BEEF-vdW run on CaYRhGa (Amm2), (010) surface, 8.1 Å film finished: work function = 3.19 eV
HLE17 run on Al₂InIr₃ (P4/mmm, no. 123), Ga_In defect, 1 in every 4 substituted finished: density of states within about 0.4 eV of the Fermi level = 0.255 states/eV per atom
r2SCAN meta-GGA run on thortveitite-type Sc2Ge2O7 (C2/m), (110) surface, 15.4 Å film finished: surface energy = 1.00 J/m2
vdW-DF-cx run on Ta7Cr6, (10-11) film, about 8 Å thick finished: density of states within about 0.2 eV of the Fermi level = 1.181 states/eV per atom